First-principles data

r2SCAN predicts that L12 InLa$_{3}$ (space group #221) (remark: the magnetic order is undecided) has a total magnetic moment per atom of 0.23 μB per atom. HSE06 gives MgGa2H8 (space group P-3m1) a calculated lowest direct bandgap of 5.48 eV. r2SCANh predicts that BeNaSb (space group #194) has a formation enthalpy of -0.32 eV per atom. r2SCAN gives a Sn$_{2}$Pt$_{3}$Sb$_{4}$(11$\bar{2}$) slab (space group #6) a γ$_{surf}$ of 0.84 J m-2. r2SCAN predicts that Ca4Rh7Sb6 (space group Im-3m) has a crystal density of 8.00 g/cm³, an E$_{hull}$ (compound itself excluded from the hull) of -40 meV/atom, a cohesive energy per atom of 4.46 eV per atom and a D(E$_{F}$) of 0.38 per eV per atom. LDA gives the (001) surface of Ta3Al (space group Cmcm) a γ$_{surf}$ of 2.53 J m-2. r2SCAN predicts that Ni$_{9}$Mn$_{2}$Nb (space group #123) (remark: the magnetic order is undecided) has a maximum local magnetic moment of 3.67 Bohr magnetons, a net magnetization of 0.95 T, a Fermi-level spin polarization magnitude of 18 % and a ferromagnetic stabilization energy relative to the lowest competing magnetic order of 0.0 meV per magnetic atom. r2SCAN predicts that Ti$_{2}$ZrTe (space group #63) has a formation enthalpy of -0.52 eV per atom. r2SCAN+U predicts that Rb2Ti2O5 (space group C2/m) has a modulus of rigidity of 34 GPa and a Young modulus of 86 GPa. r2SCAN predicts that Be$_{3}$Ta$_{2}$ (space group #63) has a modulus of rigidity of 135 GPa and a Young modulus of 325 GPa. r2SCAN predicts that a FeV$_{20}$Si$_{4}$C$_{7}$(110) slab (space group #35) has a γ$_{surf}$ of 2.70 J m-2. r2SCAN+rVV10 predicts that Pd$_{4}$Fe (space group #87) has a maximum local magnetic moment of 3.55 Bohr magnetons, a net magnetization of 0.74 T, a Fermi-level spin polarization magnitude of 75 % and a ferromagnetic stabilization energy relative to the lowest competing magnetic order of 15 meV per magnetic atom. r2SCAN predicts that Co$_{6}$CrV (space group #187) has a maximum local magnetic moment of 2.57 Bohr magnetons, a net magnetization of 0.46 T and a Fermi-level spin polarization magnitude of 64 %. B3LYP gives AlIn$_{7}$Zn$_{8}$P$_{8}$S$_{8}$ (space group #160) a formation enthalpy of -0.69 eV per atom. r2SCAN predicts that CoNiTe$_{2}$ (space group #164) has a modulus of rigidity of 38 GPa and a Young modulus of 96 GPa. r2SCAN gives the (0001) surface of K3Pd3P2 (space group R-3m) (slab: large) an E$_{ads}$ of CO (r2SCAN) of -1.167 eV.